Q: What does r²SCAN-D4//ωB97X-D3(BJ) give for the reaction Cr(CO)6(g) + e⁻ → Cr(CO)5⁺(g) + CO(g) + 2e⁻ (remark: the double hybrid and the other functionals disagree; a ground state's spin is unsure)?
A: The thermochemical onset at 0 K is 10.30 eV.

Q: What does ωB97M-V//ωB97X-D3(BJ) give for the gas-phase ion-pair formation e⁻ + SrMe → Sr⁺ + CH3⁻ + e⁻ (remark: not checked against measurements)?
A: The thermochemical onset at 0 K is 7.05 eV.

Q: What does PBE0-D3(BJ)//ωB97X-D3(BJ) give for the gas-phase dissociative electron attachment e⁻ + MoCp(NO) → Mo(NO) + Cp⁻ (remark: not checked against measurements; a ground state's spin is unsure)?
A: The thermochemical onset at 0 K is 1.77 eV.

Task: estimate the ωB97M-V//ωB97X-D3(BJ) result for the gas-phase ion-pair formation e⁻ + Ti(MeCp)F3 → TiF3⁻ + MeCp⁺ + e⁻ (remark: not checked against measurements; a ground state's spin is unsure).
Answer: thermochemical onset at 0 K 9.94 eV

Task: estimate the B2GP-PLYP-D3(BJ)//ωB97X-D3(BJ) result for the gas-phase dissociative ionization e⁻ + AsH2(SMe) → AsH2⁺ + SMe + 2 e⁻ (remark: not checked against measurements).
Answer: thermochemical onset at 0 K 11.76 eV

Q: What does B2GP-PLYP-D3(BJ)//ωB97X-D3(BJ) give for the gas-phase dissociative ionization e⁻ + Cu(OEt) → Cu + OEt⁺ (rearranged) + 2 e⁻ (remark: not checked against measurements)?
A: The thermochemical onset at 0 K is 8.82 eV.

Q: What does ωB97M-V//ωB97X-D3(BJ) give for the gas-phase dissociative ionization e⁻ + InCl2(dmp) → InCl2⁺ + dmp + 2 e⁻ (dmp: 3-dimethylaminopropyl) (remark: not checked against measurements)?
A: The thermochemical onset at 0 K is 11.68 eV.

Task: estimate the CCSD(T)//ωB97X-D3(BJ) result for the gas-phase dissociative electron attachment e⁻ + AuMe(C2H4) → Au(C2H4) + CH3⁻ (remark: not checked against measurements).
Answer: thermochemical onset at 0 K 3.24 eV

Q: What does PBE0-D3(BJ)//ωB97X-D3(BJ) give for the gas-phase dissociative electron attachment e⁻ + SiMe3Br → SiMe2Br + CH3⁻ (remark: not checked against measurements)?
A: The thermochemical onset at 0 K is 3.85 eV.

Task: estimate the CCSD(T)//ωB97X-D3(BJ) result for the gas-phase dissociative ionization e⁻ + SnH3(SMe) → SnH3⁺ + SMe + 2 e⁻ (remark: not checked against measurements).
Answer: thermochemical onset at 0 K 10.54 eV

Q: What does r²SCAN-D4//ωB97X-D3(BJ) give for the gas-phase dissociative ionization e⁻ + BH2Me → BH2⁺ + CH3 + 2 e⁻ (remark: not checked against measurements)?
A: The thermochemical onset at 0 K is 12.75 eV.

Q: What does ωB97M-V//ωB97X-D3(BJ) give for the gas-phase ion-pair formation e⁻ + Si(NEtMe)(OMe)2 → Si(NEtMe)(OMe)⁺ + OCH3⁻ + e⁻ (remark: not checked against measurements)?
A: The thermochemical onset at 0 K is 9.09 eV.

Task: estimate the ωB97M-V//ωB97X-D3(BJ) result for the Mg(NH2) + Br⁻ channel of DEA to gaseous MgBr(NH2) (remark: not checked against measurements).
Answer: thermochemical onset at 0 K 1.02 eV

Task: estimate the PBE0-D3(BJ)//ωB97X-D3(BJ) result for the gas-phase ion-pair formation e⁻ + Ga(EtCp)Me → Ga(EtCp)⁺ + CH3⁻ + e⁻ (remark: not checked against measurements).
Answer: thermochemical onset at 0 K 8.15 eV

Q: What does CCSD(T)//ωB97X-D3(BJ) give for the gas-phase dissociative electron attachment e⁻ + SiMe(OH)3 → SiMe(OH)2⁻ + OH (remark: not checked against measurements)?
A: The thermochemical onset at 0 K is 4.76 eV.

Task: estimate the PBE0-D3(BJ)//ωB97X-D3(BJ) result for the gas-phase DEA channel WO2(OH) + e⁻ → WO2 + OH⁻ (remark: not checked against measurements).
Answer: thermochemical onset at 0 K 3.70 eV

Q: What does B2GP-PLYP-D3(BJ)//ωB97X-D3(BJ) give for the gas-phase ion-pair formation e⁻ + WO2(OH)(OtBu) → WO2(OH)⁻ + OtBu⁺ (rearranged) + e⁻ (remark: not checked against measurements)?
A: The thermochemical onset at 0 K is 8.74 eV.

Task: estimate the CCSD(T)//ωB97X-D3(BJ) result for the gas-phase dissociative electron attachment e⁻ + InCl2(NMe2) → InCl(NMe2) + Cl⁻ (remark: not checked against measurements).
Answer: thermochemical onset at 0 K 0.23 eV

Task: estimate the PBE0-D3(BJ)//ωB97X-D3(BJ) result for the gas-phase dissociative ionization e⁻ + ZrCl3(OiPr) → ZrCl3 + OiPr⁺ (rearranged) + 2 e⁻ (remark: not checked against measurements).
Answer: thermochemical onset at 0 K 10.61 eV

Task: estimate the CCSD(T)//ωB97X-D3(BJ) result for the gas-phase dissociative electron attachment e⁻ + InMe(OEt) → In(OEt)⁻ + CH3 (remark: not checked against measurements).
Answer: thermochemical onset at 0 K 0.41 eV

Task: estimate the PBE0-D3(BJ)//ωB97X-D3(BJ) result for the reaction AlCl(OH2)(g) + e⁻ → AlCl⁺(g) + H2O(g) + 2e⁻ (remark: not checked against measurements).
Answer: thermochemical onset at 0 K 9.46 eV

Task: estimate the ωB97M-V//ωB97X-D3(BJ) result for the electron-impact fragmentation of SnOF gas into the cation SnF⁺ and the atomic anion O⁻ (remark: not checked against measurements).
Answer: thermochemical onset at 0 K 9.19 eV

Q: What does ωB97M-V//ωB97X-D3(BJ) give for the gas-phase dissociative electron attachment e⁻ + SbH2(OiPr) → SbH2⁻ + OiPr (remark: not checked against measurements)?
A: The thermochemical onset at 0 K is 1.40 eV.

Task: estimate the B2GP-PLYP-D3(BJ)//ωB97X-D3(BJ) result for the gas-phase dissociative electron attachment e⁻ + AlH(OiPr) → AlH⁻ + OiPr (remark: not checked against measurements).
Answer: thermochemical onset at 0 K 3.47 eV

Q: What does ωB97M-V//ωB97X-D3(BJ) give for the gas-phase ion-pair formation e⁻ + SF3Br → SF2Br⁺ + F⁻ + e⁻ (remark: not checked against measurements)?
A: The thermochemical onset at 0 K is 8.39 eV.

Task: estimate the r²SCAN-D4//ωB97X-D3(BJ) result for the gas-phase dissociative ionization e⁻ + HNEtMe → NEtMe⁺ (rearranged) + H + 2 e⁻ (parent molecule: ethylmethylamine).
Answer: thermochemical onset at 0 K 9.05 eV

Q: What does CCSD(T)//ωB97X-D3(BJ) give for the gas-phase dissociative electron attachment e⁻ + CH2NHMe → NHMe⁻ + CH2 (parent molecule: methylaminomethyl radical) (remark: not checked against measurements)?
A: The thermochemical onset at 0 K is 3.75 eV.

Q: What does PBE0-D3(BJ)//ωB97X-D3(BJ) give for the gas-phase dissociative electron attachment e⁻ + MeNH2 → CH2NH2 + H⁻ (parent molecule: methylamine) (remark: not checked against measurements)?
A: The thermochemical onset at 0 K is 3.17 eV.

Q: What does r²SCAN-D4//ωB97X-D3(BJ) give for the gas-phase dissociative ionization e⁻ + Ir(EtCp)(CO) → Ir(CO)⁺ + EtCp + 2 e⁻ (remark: not checked against measurements; a ground state's spin is unsure)?
A: The thermochemical onset at 0 K is 11.97 eV.

Q: What does PBE0-D3(BJ)//ωB97X-D3(BJ) give for the CoO + O⁻ channel of DEA to gaseous CoO2 (remark: not checked against measurements; a ground state's spin is unsure)?
A: The thermochemical onset at 0 K is 2.13 eV.

Task: estimate the r²SCAN-D4//ωB97X-D3(BJ) result for AlF2⁻ formation by electron attachment to gas-phase AlF3 with loss of a neutral fluorine atom (remark: not checked against measurements).
Answer: thermochemical onset at 0 K 4.71 eV

Q: What does r²SCAN-D4//ωB97X-D3(BJ) give for the electron-impact fragmentation of CF2ICF2I gas into the cation CF2ICFI⁺ and the atomic anion F⁻ (parent molecule: tetrafluoro-1,2-diiodoethane) (remark: not checked against measurements)?
A: The thermochemical onset at 0 K is 9.42 eV.